Calculated properties

bimolecular gas-phase abstraction step O + Sn(CH<sub>3</sub>)<sub>4</sub> → Sn(CH<sub>2</sub>)(CH<sub>3</sub>)<sub>3</sub> + OH by ωB97X-D3(BJ) -> bond length r(C–H) (reactant 1, reacting bond) 1.10 Å, MBO(C–H) for the reacting bond in the first reactant 0.95, atomic charge of Sn in the first reactant from Hirshfeld population analysis 0.52 e, partial charge on the reacting carbon atom of the first reactant (Hirshfeld) -0.26 e
transition state of the gas-phase abstraction Rh(EtCp)(CO)2 + Cl → Rh(cyclo[C(CH2CH2)CHCHCHCH])(CO)2 + HCl, doublet path by ωB97X-D3(BJ) -> C···H separation in the bond undergoing cleavage 1.41 Å, Mayer bond order (MBO) of the C–H bond being broken 0.41, forming Cl–H bond length 1.46 Å, Mayer bond index for the forming Cl-H bond 0.63
reactant complex of the gas-phase abstraction Rh(EtCp)(CO)2 + Br → Rh(cyclo[C(CHCH3)CHCHCHCH])(CO)2 + HBr, doublet by ωB97X-D3(BJ) -> C–H distance (bond broken in the reaction) 1.10 Å, Mayer bond order of the reaction's scissile C–H bond 0.93, bromine–hydrogen distance for the bond that the reaction forms 3.56 Å, Mayer bond order of the Br–H bond formed in the reaction 0.00
the product complex of the gas-phase abstraction Ru(dmbd)(CO)3 + O → Ru(CH3C(CH2)C(CH2)CH2)(CO)3 + OH, triplet; dmbd: 2,3-dimethylbutadiene by ωB97X-D3(BJ) -> C–H distance (bond broken in the reaction) 3.61 Å, Mayer bond order of the reaction's scissile C–H bond 0.00, oxygen–hydrogen distance for the bond that the reaction forms 0.96 Å, Mayer bond order of the O–H bond formed in the reaction 0.97
the gas-phase abstraction Ru(PhEt)(chd) + F → Ru(cyclo[C(CH2CH2)CHCHCHCHCH])(chd) + HF, PhEt: ethylbenzene, chd: 1,3-cyclohexadiene by ωB97X-D3(BJ) -> bond length r(C–H) (reactant 1, reacting bond) 1.10 Å, MBO(C–H) for the reacting bond in the first reactant 0.97, atomic charge of Ru in the first reactant from Hirshfeld population analysis 0.32 e, partial charge on the reacting carbon atom of the first reactant (Hirshfeld) -0.12 e
transition state for gas-phase oxidative addition of CH<sub>4</sub> to Pt(PF<sub>3</sub>)<sub>3</sub> to give PtH(CH<sub>3</sub>)(PF<sub>3</sub>)<sub>3</sub>, singlet path by ωB97X-D3(BJ) -> C···H separation in the bond undergoing cleavage 1.71 Å, Mayer bond order (MBO) of the C–H bond being broken 0.34, forming Pt–C bond length 2.24 Å, Mayer bond index for the forming Pt-C bond 0.58, forming Pt–H bond length 1.60 Å, Mayer bond index for the forming Pt-H bond 0.59
reactant complex of the gas-phase abstraction Cu(P(CH3)3)(acac) + Cl → Cu(CH3C(O)CHC(CH2)O)(P(CH3)3) + HCl, doublet; acac: acetylacetonate by ωB97X-D3(BJ) -> C–H distance (bond broken in the reaction) 1.10 Å, Mayer bond order of the reaction's scissile C–H bond 0.95, chlorine–hydrogen distance for the bond that the reaction forms 5.12 Å, Mayer bond order of the Cl–H bond formed in the reaction 0.00
the gas-phase abstraction Si(CH3)3(N(CH3)2) + O → Si(CH2)(CH3)2(N(CH3)2) + OH by ωB97X-D3(BJ) -> bond length r(C–H) (reactant 1, reacting bond) 1.10 Å, MBO(C–H) for the reacting bond in the first reactant 0.92, partial charge on the reacting carbon atom of the first reactant (Hirshfeld) -0.24 e
gas-phase abstraction Cu(P(CH3)3)Cp + H → Cu(P(CH2)(CH3)2)Cp + H2 by ωB97X-D3(BJ) -> bond length r(C–H) (reactant 1, reacting bond) 1.10 Å, MBO(C–H) for the reacting bond in the first reactant 0.94, atomic charge of Cu in the first reactant from Hirshfeld population analysis 0.28 e, partial charge on the reacting carbon atom of the first reactant (Hirshfeld) -0.17 e
transition state of the gas-phase abstraction Ir(Me-amd)(CO)2 + CH3 → Ir(CH3NC(CH3)NCH2)(CO)2 + CH4, doublet path; Me-amd: N,N'-dimethylacetamidinate by ωB97X-D3(BJ) -> C···H separation in the bond undergoing cleavage 1.27 Å, Mayer bond order (MBO) of the C–H bond being broken 0.61, forming C–H bond length 1.46 Å, Mayer bond index for the forming C-H bond 0.43
reactant complex of the gas-phase abstraction Ru(CH3)Cp(CO)2 + NH2 → Ru(CH2)Cp(CO)2 + NH3, doublet by ωB97X-D3(BJ) -> C–H distance (bond broken in the reaction) 1.10 Å, Mayer bond order of the reaction's scissile C–H bond 0.96, nitrogen–hydrogen distance for the bond that the reaction forms 3.11 Å, Mayer bond order of the N–H bond formed in the reaction 0.00
pre-reaction complex of the gas-phase abstraction Al(N(CH<sub>3</sub>)<sub>2</sub>)3 + F → Al(CH<sub>3</sub>NCH<sub>2</sub>)(N(CH<sub>3</sub>)<sub>2</sub>)2 + HF, doublet by ωB97X-D3(BJ) -> C–H distance (bond broken in the reaction) 1.10 Å, Mayer bond order of the reaction's scissile C–H bond 0.95, fluorine–hydrogen distance for the bond that the reaction forms 2.60 Å, Mayer bond order of the F–H bond formed in the reaction 0.00